Within optB88-vdW//r2SCAN+rVV10, tetrakis(dimethylamido)hafnium adsorbed on Ru(0001) with 1 ML of H in fcc hollow sites (A = 1.01 nm² per cell) (remark: not checked against measurements) is found to have a molecular adsorption energy (negative if bound) of -1.19 eV.
The reaction Zr(NMe2)4 → C8H23N4Zr* + H* (by C-H scission; Zr(NMe2)4 = tetrakis(dimethylamido)zirconium) at a full inhibitor layer of butanethiol (bound by BuSH → C4H9S* + ½ H2; 6.1 per nm²), less one molecule per cell, on bare W(110) (1.48 nm² cell) was studied in r2SCAN+rVV10 (remark: not checked against measurements; from a constrained structure, not a true saddle; the reference layer relaxed to a lower form), where its transition-state energy (relative to the separated reactants) equals 3.30 eV, its activation barrier (from the adsorbed state) equals 3.99 eV and its shift of the transition-state energy by the inhibitor (inhibited less uninhibited surface, each at its best site) equals 7.08 eV.
The reaction Mo(CO)6 → Mo(CO)5* + CO* at a full inhibitor layer of CF3COOH (bound by CF3COOH → C2O2F3* + ½ H2; 5.6 per nm²), less one molecule per cell, on clean TiN(100) (A = 1.78 nm² per cell) was studied in optB88-vdW//r2SCAN+rVV10 (remark: not checked against measurements), where its reaction energy (from the separated reactants to the adsorbed products) equals 0.16 eV.
Within transition-state theory on optB88-vdW//r2SCAN+rVV10, the reaction [C6H6N]* + HfCp2Me2 → Me* + [C6H6N]Hf(C5H5)2Me (HfCp2Me2 = bis(cyclopentadienyl)dimethylhafnium) at a full inhibitor layer of aniline (bound by aniline → C6H6N* + ½ H2; 5.4 per nm²) on clean (111) surface of copper (in-plane cell area 1.48 nm², pressure of the gas 10 Pa) (remark: not checked against measurements; a higher saddle may lie on the way; a surface atom is drawn up, over an unknown barrier; an inhibitor lifts off the surface, over an unknown barrier; from a constrained structure, not a true saddle; includes a rearrangement of the surface; the top may be a constrained point on the way into the layer; with estimated vibrations) is found to have a Arrhenius activation energy of the reaction from the adsorbed state (250 °C) of 1.49 eV, a log10 of the rate constant of the reaction from the adsorbed state in s⁻¹ (250 °C) of -2.4, a log10 of the reverse rate constant in s⁻¹ (250 °C) of 1.0 and a log10 of the reaction probability per collision (250 °C) of -15.0.
(cyclopentadienyl)tris(dimethylamido)hafnium adsorbed on hydroxylated rutile SnO2(110), with 4.7 terminal OH and 4.7 bridging OH per nm² (A = 1.29 nm² per cell) was studied in transition-state theory on rev-vdW-DF2//r2SCAN+rVV10 (remark: not checked against measurements; an electron probably moves on adsorption; sensitive to the slab's thickness), where its Arrhenius activation energy of molecular desorption (250 °C) equals 0.73 eV, its log10 of the rate constant of molecular desorption in s⁻¹ (150 °C) equals 10.3, its log10 of the rate constant of molecular desorption in s⁻¹ (250 °C) equals 12.0 and its log10 of the rate constant of molecular desorption in s⁻¹ (350 °C) equals 13.1.
The reaction Si-H* + RuCp2 → Si-Ru(C5H5)* + CpH (RuCp2 = bis(cyclopentadienyl)ruthenium) on (101) surface of α-cristobalite SiO2 with 4.9 Si–H bonds per nm² (in-plane cell area 1.63 nm², pressure of the gas 10 Pa) was studied in transition-state theory on ωB97M-V//r2SCAN+rVV10 (remark: r2SCAN+rVV10 missed its lab check on sticking probabilities), where its Arrhenius activation energy of the reaction from the adsorbed state (250 °C) equals 2.69 eV, its log10 of the rate constant of the reaction from the adsorbed state in s⁻¹ (250 °C) equals -12.4, its log10 of the reverse rate constant in s⁻¹ (250 °C) equals 11.4 and its log10 of the reaction probability per collision (250 °C) equals -24.4.
Tricarbonyl(cycloheptatriene)molybdenum adsorbed on (0001) surface of wurtzite CoO bearing 5.7 bridging OH groups per square nanometre, representing cobalt native oxide (A = 1.40 nm² per cell) was studied in r2SCAN+rVV10 (remark: includes a rearrangement of the surface; the adsorbed molecule has a nearly broken bond), where its change in the cell's dipole moment on adsorption (positive if its positive end points outward) equals 0.07 e Å, its zero-point correction to the adsorption energy equals -0.01 eV and its harmonic entropy of adsorption (250 °C, 1 bar) equals -186 J/(mol K).
The reaction SiMe2(C2H4CF3)(NMe2) → SiMe2(C2H4CF3)* + NMe2* (SiMe2(C2H4CF3)(NMe2) = (dimethylamino)dimethyl(3,3,3-trifluoropropyl)silane) on amorphous HfO2 surface with an OH density of 6.7 nm⁻² (in-plane cell area 1.19 nm², pressure of the gas 10 Pa) was studied in transition-state theory on optB88-vdW//r2SCAN+rVV10 (remark: r2SCAN+rVV10 missed its lab check on sticking probabilities; one patch of a glass that a learned potential made; other bonds change too; the product can fall back, so it assumes a further step that takes 1 s; the saddle covers only part of the step; with estimated vibrations), where its log10 of the net rate per site in s⁻¹, ignoring competing reactions (150 °C) equals -9.5, its log10 of the net rate per site in s⁻¹, ignoring competing reactions (250 °C) equals -10.8, its log10 of the net rate per site in s⁻¹, ignoring competing reactions (350 °C) equals -11.8 and its log10 of the net rate per site in s⁻¹, ignoring competing reactions (450 °C) equals -12.5.
Within transition-state theory on optB88-vdW//r2SCAN+rVV10, the reaction Ru(dmpd)* + H2 → RuH* + Hdmpd on β-Si3N4(0001) with 6.0 OH and 6.0 NH per nm², carrying the product of O-H* + Ru(dmpd)2 → O-Ru(dmpd)* + Hdmpd (in-plane cell area 1.50 nm², pressure of the gas 10 Pa) (remark: not checked against measurements; a spin crossing wasn't calculated; the precursor's own reaction is doubtful; the saddle may be that of another motion; the slab has a lower form) is found to have a Arrhenius activation energy of the reaction from the adsorbed state (250 °C) of 0.31 eV, a log10 of the rate constant of the reaction from the adsorbed state in s⁻¹ (250 °C) of 10.9, a log10 of the reverse rate constant in s⁻¹ (250 °C) of 12.3 and a log10 of the forward rate per site in s⁻¹, ignoring the reverse reaction (250 °C) of 1.2.
Within rev-vdW-DF2//r2SCAN+rVV10, the reaction Ru(dmbd)(CO)3 → Ru(dmbd)(CO)2* + CO (Ru(dmbd)(CO)3 = tricarbonyl(2,3-dimethylbutadiene)ruthenium) on hydroxylated hexagonal La2O3(0001), with 10.0 OH per nm² (1.20 nm² cell) (remark: not checked against measurements; the slab has a lower form; the surface has many forms, and lower ones may exist) is found to have a reaction energy (from the separated reactants to the adsorbed products) of 0.10 eV, a reaction energy (from the separated reactants to the separated products) of 0.31 eV and a desorption energy of the gaseous product of 0.21 eV.
H2 adsorbed on a full inhibitor layer of pyridine (bound by pyridine → C5H4N* + ½ H2; 5.2 per nm²) on pristine cubic TaN(100), distorted (A = 1.54 nm² per cell) was studied in r2SCAN+rVV10 (remark: this method missed its lab check on layers' densities and losses; its electronic state is in doubt; the ideal slab's distortion is peculiar to this cell), where its molecular adsorption energy (negative if bound) equals -0.04 eV.
Within transition-state theory on ωB97M-V//r2SCAN+rVV10, tetrakis(dimethylamido)zirconium adsorbed on a full inhibitor layer of aniline (bound by aniline + OH* → C6H6N* + H2O; 2.3 per nm²), less one molecule per cell, on hydroxylated monoclinic ZrO2(-111), with 4.5 bridging OH per nm² (1.33 nm² cell) (remark: not checked against measurements; with estimated vibrations) is found to have a Arrhenius activation energy of molecular desorption (250 °C) of 2.37 eV, a log10 of the rate constant of molecular desorption in s⁻¹ (150 °C) of -3.0, a log10 of the rate constant of molecular desorption in s⁻¹ (250 °C) of 2.4 and a log10 of the rate constant of molecular desorption in s⁻¹ (350 °C) of 6.1.
The reaction PH2(tBu) → PH(tBu)* + H* (PH2(tBu) = (tert-butyl)phosphine) on Ge(100)-(2×1):H with one H per dimer atom (A = 1.28 nm² per cell) was studied in optB88-vdW//r2SCAN+rVV10 (remark: not checked against measurements), where its reaction energy (from the separated reactants to the adsorbed products) equals -0.46 eV.
Within transition-state theory on optB88-vdW//r2SCAN+rVV10, the reaction Mo(MeCp)(CO)2(NO) → Mo(MeCp)(CO)(NO)* + CO (Mo(MeCp)(CO)2(NO) = dicarbonyl(methylcyclopentadienyl)(nitrosyl)molybdenum) on amorphous WO3 slab with a surface OH density of 4.1 per nm², modeling the native oxide on tungsten (in-plane cell area 1.46 nm², pressure of the gas 10 Pa) (remark: r2SCAN+rVV10 missed its lab check on sticking probabilities; a lower path may exist; one patch of a glass that a learned potential made; with estimated vibrations) is found to have a log10 of the net rate per site in s⁻¹, ignoring competing reactions (150 °C) of -5.4, a log10 of the net rate per site in s⁻¹, ignoring competing reactions (250 °C) of -4.6, a log10 of the net rate per site in s⁻¹, ignoring competing reactions (350 °C) of -4.1 and a log10 of the net rate per site in s⁻¹, ignoring competing reactions (450 °C) of -3.7.
Within transition-state theory on HSE06-D3(BJ)//r2SCAN+rVV10, MoCl5 adsorbed on GaN(0001), with OH on three in four of the top Ga atoms and H2O on the rest (1.05 nm² cell, gas at 10 Pa) (remark: not checked against measurements; a lower, reacted state exists; includes a surface proton's move; the polar slab has an unscreened field; the slab has a lower form) is found to have a log10 of the equilibrium fractional coverage by the intact molecule, ignoring reactions (250 °C) of 0.0.
H2 adsorbed on Si(100)-(2×1), with one H on each dimer atom, carrying the product of Ru(dmbd)(CO)3 → Ru(dmbd)(CO)2* + CO (A = 1.18 nm² per cell) was studied in transition-state theory on HSE06-D3(BJ)//r2SCAN+rVV10 (remark: not checked against measurements), where its Arrhenius activation energy of molecular desorption (250 °C) equals 0.01 eV, its log10 of the rate constant of molecular desorption in s⁻¹ (150 °C) equals 12.5, its log10 of the rate constant of molecular desorption in s⁻¹ (250 °C) equals 12.5, its log10 of the rate constant of molecular desorption in s⁻¹ (350 °C) equals 12.5 and its log10 of the rate constant of molecular desorption in s⁻¹ (450 °C) equals 12.5.
Within RPBE//r2SCAN+rVV10, the reaction Mo(CO)6 → Mo(CO)5* + CO* on Co(0001), with a full layer of H in fcc hollows (0.84 nm² cell) (remark: not checked against measurements) is found to have a reaction energy (from the separated reactants to the adsorbed products) of 1.76 eV.
Tricarbonyl(trimethylenemethane)ruthenium adsorbed on a full inhibitor layer of aniline (bound by aniline → C6H6N* + H*; 2.7 per nm²) on bare amorphous Al2O3 (1.11 nm² cell) was studied in HSE06-D3(BJ)//r2SCAN+rVV10 (remark: not checked against measurements; one patch of a glass that a learned potential made), where its molecular adsorption energy (negative if bound) equals -1.08 eV.
Within r2SCAN+rVV10, the reaction Si-H* + MoF6 → Si-MoF5* + HF on Si0.5Ge0.5(100)-(2×1) with the dangling bond of each dimer atom saturated by one H (A = 1.22 nm² per cell) (remark: this method missed its lab check on barriers; a higher saddle may lie on the way; a structure isn't fully relaxed; one random arrangement of the alloy) is found to have a transition-state energy (relative to the separated reactants) of 0.50 eV.
Within transition-state theory on rev-vdW-DF2//r2SCAN+rVV10, tricarbonyl(trimethylenemethane)ruthenium adsorbed on a full inhibitor layer of butylphosphonic acid (bound by BuPO3H2 + OH* → PC4H10O3* + H2O; 3.8 per nm²), less one molecule per cell, on disordered RuO2 layer on Ru(0001), with 3.8 OH per nm² (a model of ruthenium's native oxide) (1.57 nm² cell) (remark: not checked against measurements; its electronic state is in doubt; one patch of a glass that a learned potential made; the reference layer relaxed to a lower form; with estimated vibrations) is found to have a log10 of the rate constant of molecular desorption in s⁻¹ (150 °C) of 12.8.
The reaction [C5H14NSi]* + Ta(NtBu)(NMe2)3 → NMe2* + [C5H14NSi]Ta(NtBu)(NMe2)2* (Ta(NtBu)(NMe2)3 = (tert-butylimido)tris(dimethylamido)tantalum) at a full inhibitor layer of (dimethylamino)trimethylsilane (bound by SiMe3(NMe2) → SiC5H14N* + ½ H2; 2.0 per nm²) on bare Mo(110) (1.54 nm² cell, gas at 10 Pa) was studied in transition-state theory on optB88-vdW//r2SCAN+rVV10 (remark: not checked against measurements; an unconfirmed saddle; the product can fall back, so it assumes a further step that takes 1 s; with estimated vibrations), where its log10 of the net rate per site in s⁻¹, ignoring competing reactions (150 °C) equals -22.0, its log10 of the net rate per site in s⁻¹, ignoring competing reactions (250 °C) equals -19.0 and its log10 of the net rate per site in s⁻¹, ignoring competing reactions (350 °C) equals -18.1.
The reaction Hf(NMe2)4 → C8H23HfN4* + H* (by C-H scission; Hf(NMe2)4 = tetrakis(dimethylamido)hafnium) at a full inhibitor layer of aniline (bound by aniline → C6H6N* + H*; 2.7 per nm²), less one molecule per cell, on NiSi(010) (bare, space group Pnma, shortest axis b) (in-plane cell area 1.13 nm², pressure of the gas 10 Pa) was studied in transition-state theory on r2SCAN+rVV10 (remark: not checked against measurements; an unconfirmed saddle; assumes that the H is carried off; the slab has a lower form; with estimated vibrations), where its log10 of the net rate per site in s⁻¹, ignoring competing reactions (150 °C) equals -8.0, its log10 of the net rate per site in s⁻¹, ignoring competing reactions (250 °C) equals -8.0 and its log10 of the net rate per site in s⁻¹, ignoring competing reactions (350 °C) equals -8.0.
The initial uptake of (tert-butyl)phosphine with no inhibitor on Si0.5Ge0.5(100)-(2×1) with one Cl on each dimer atom versus amorphous SiO2 with 4.1 OH per nm² (precursor pressure of 10 Pa) was studied in transition-state theory on optB88-vdW//r2SCAN+rVV10 (no better than guessing on published processes) (remark: r2SCAN+rVV10 missed its lab check on sticking probabilities; first steps on ideal surfaces, not a film's selectivity; one patch of a glass that a learned potential made; the slab has a lower form; this approach missed its lab check on selectivity; uptake on Cl-terminated SiGe may be too low; uptake on SiO2 may be too low), where its log10 of the uptake rate on Cl-terminated SiGe over that on SiO2 (600 °C) equals 9.1.
Within transition-state theory on rev-vdW-DF2//r2SCAN+rVV10, MoO2Cl2 adsorbed on a full inhibitor layer of aniline (bound by aniline → C6H6N* + H*; 3.6 per nm²) on bare CoSi2(111) slab with a Si-Co-Si top trilayer (A = 1.10 nm² per cell) (remark: not checked against measurements; with estimated vibrations) is found to have a log10 of the rate constant of molecular desorption in s⁻¹ (250 °C) of 12.8.